## tetragonal Rb2LaReN4 (I-4, no. 82)
vdW-DF-cx results
computed lowest direct bandgap: 1.919 eV

## Rb3RhO4 (I4/mmm), -2% uniaxial strain along [100]
r²SCAN results
largest on-site spin moment: 0.932 μ_B
strain energy: 1.801 meV per atom
longitudinal stress in uniaxial tension (+) or compression (−): -1.393 GPa

## tetragonal Al4NbGa3 (I4/mmm, no. 139)
r²SCAN results
volume: 16.3 Å3/atom

## K2CaTa2O7 (I4/mmm)
SevenNet-0 (machine-learned potential) results
elastic constant C44: 29.68 GPa
Poisson's ratio from the Hill-averaged bulk and shear moduli: 0.266
polycrystalline longitudinal sound velocity: 5.413 km s⁻¹
transverse wave speed cT in a polycrystalline solid: 3.055 km s⁻¹
elastic Debye temperature θD: 414.0 K